{"formula": "Ag2 Ga3 Sn1", "sg": "C2/m", "xc": "GGA-PBEsol", "density of states within about 0.2 eV of the Fermi level [states/eV per atom]": 0.375}
{"formula": "Cd1 Ga2 Ir2", "sg": "P4/mbm", "case": "lattice parameters set to MgIr2Ga2 values", "xc": "vdW-DF2", "density of states within about 0.2 eV of the Fermi level [states/eV per atom]": 0.257}
{"formula": "In5 Pd1", "sg": "P4/mmm", "xc": "r2SCAN+rVV10", "density of states within about 0.2 eV of the Fermi level [states/eV per atom]": 0.352}
{"formula": "Al2 N1 Zr1", "sg": "Cmmm", "xc": "HSE03", "density of states within about 0.2 eV of the Fermi level [states/eV per atom]": 0.364}
{"formula": "Co2 Mn1", "sg": "Fd-3m", "xc": "SCAN", "density of states within about 0.2 eV of the Fermi level [states/eV per atom]": 0.871, "spin polarisation near the Fermi level [%]": -66.34, "largest spin moment on one atom [μB]": 3.787}
{"formula": "In2 N1 Zn1", "sg": "Cmcm", "xc": "vdW-DF", "density of states within about 0.2 eV of the Fermi level [states/eV per atom]": 0.215}
{"formula": "Ta4Mo2C3", "sg": "P3m1", "xc": "HSE", "density of states within about 0.2 eV of the Fermi level [states/eV per atom]": 0.267}
{"formula": "CaNi4Ga3", "sg": "R-3m", "xc": "GGA-PBEsol", "density of states within about 0.2 eV of the Fermi level [states/eV per atom]": 0.548}
{"formula": "B2 TiPd", "sg": "Pm-3m", "case": "at 2.5 GPa", "xc": "r2SCAN-L", "density of states within about 0.2 eV of the Fermi level [states/eV per atom]": 1.595, "mean Fermi velocity [10⁵ m/s]": 3.443}
{"formula": "Al1 Cu1 Sc1 Zn1", "sg": "F-43m", "xc": "GGA-PBEsol", "density of states within about 0.2 eV of the Fermi level [states/eV per atom]": 0.286, "mean Fermi velocity [10⁵ m/s]": 8.103, "shear modulus (Hill average) [GPa]": 52.35, "Young's modulus (Hill average) [GPa]": 135.1, "elastic constant C11 [GPa]": 146.7, "elastic constant C12 [GPa]": 87.32}
{"formula": "Pd1 Ta1", "sg": "Pm-3m", "xc": "r²SCAN", "density of states within about 0.2 eV of the Fermi level [states/eV per atom]": 1.241, "mean Fermi velocity [10⁵ m/s]": 4.033, "energy relative to the P4/nmm structure [meV/atom]": 405.2}
{"formula": "PdPt2Sb2", "sg": "R-3m", "case": "+2% uniaxial strain along [11-20]", "xc": "revTPSS", "density of states within about 0.2 eV of the Fermi level [states/eV per atom]": 0.367}
{"formula": "HfMnAu6", "sg": "C2/m", "case": "+3.6% uniaxial strain along [010], other dimensions held", "xc": "HISS", "density of states within about 0.2 eV of the Fermi level [states/eV per atom]": 0.268, "spin polarisation near the Fermi level [%]": 4.15, "largest spin moment on one atom [μB]": 4.707, "energy relative to the unstrained cell [meV/atom]": 11.64, "uniaxial stress, positive in tension [GPa]": 5.664}
{"formula": "Ag5 Mg1 Sr1", "sg": "I-4m2", "case": "+1% (001) biaxial strain", "xc": "GGA-PBEsol", "density of states within about 0.2 eV of the Fermi level [states/eV per atom]": 0.388, "energy relative to the unstrained cell [meV/atom]": 1.656, "mean in-plane stress, positive in tension [GPa]": 1.337}
{"formula": "Pd1 Sc2 Zr1", "sg": "P4/mmm", "xc": "optB86b-vdW", "density of states within about 0.2 eV of the Fermi level [states/eV per atom]": 1.155, "mean Fermi velocity [10⁵ m/s]": 2.927}
{"formula": "C3 Mo4", "sg": "R-3m", "xc": "vdW-DF-cx", "density of states within about 0.2 eV of the Fermi level [states/eV per atom]": 0.519}